crystal & symmetry & case & method & remark & result & experimental value \\
\hline
GaAlO3 & Cm & +4.5% uniaxial strain along [100] & GLLB-SC & doubtful & hole mass (harmonic mean over directions) 1.462 m_e & - \\
ordered ZnTe₀.₅S₀.₅ & P4̄m2, #115 & - & DFT-PBE & - & hole mass (harmonic mean over directions) 0.229 m_e & - \\
ZnSn₃O₄ & P4mm, #99 & - & rev-vdW-DF2 & - & hole mass (harmonic mean over directions) 0.948 m_e & - \\
wurtzite ZnSe & P63mc & - & WC & - & hole mass (harmonic mean over directions) 0.242 m_e & ZnSe (zincblende, F-43m): hole mass 0.6 m_e (300 K) \\
MoSeS & C2/m & +2% biaxial strain in the (100) plane, other dimensions held & PBE+D3(BJ) & - & hole mass (harmonic mean over directions) 0.753 m_e; energy relative to the unstrained cell 10.76 meV/atom; mean in-plane stress, positive in tension 4.668 GPa & - \\
cubic perovskite potassium trifluoronickelate & Pm3̄m, #221 & -1.2% uniaxial strain parallel to [110] & DFT-PBE & doubtful & hole mass (harmonic mean over directions) 8.862 m_e & - \\
ordered Sn₀.₇₅Si₀.₂₅O₂ & P2/m, #10 & under 10 GPa & DFT-PBEsol & - & hole mass (harmonic mean over directions) 1.495 m_e & - \\
cubic SrHfO3 & Pm-3m & at 2 GPa & rSCAN & doubtful & hole mass (harmonic mean over directions) 1.234 m_e & - \\
ordered Hf₀.₂₅Zr₀.₇₅O₂ & Pmm2, #25 & - & DFT-PBEsol & doubtful & hole mass (harmonic mean over directions) 1.503 m_e & - \\
TlAg3Se2 & C2/m & -0.8% biaxial strain in the (001) plane & WC & doubtful & hole mass (harmonic mean over directions) 0.239 m_e & - \\
ScNbO₄ (scandium orthoniobate) & I4̄m2, #119 & - & DFT-r2SCAN & - & hole mass (harmonic mean over directions) 2.445 m_e & - \\
Nb₃N₅ & Cmcm, #63 & - & revPBE & - & hole mass (harmonic mean over directions) 0.557 m_e & - \\